First-principles data

Cl3 F1 Fe1 Tl2 (space group Immm) was studied in r²SCAN (remark: not the ground state), where its total magnetic moment per atom equals 0.57 Bohr magnetons per atom. Within HSE, Ag2 Pd5 Te1 (space group I4mm) is found to have a K_0 of 118 GPa. Within SCAN, Br6 K1 Pb2 Tl1 (space group R3) is found to have an electron band mass of 0.58 mₑ. Within GGA-PBEsol, C3 Hf1 Si2 (space group P3m1) (at 6 gigapascals) is found to have a calculated E_gap of 0.98 eV.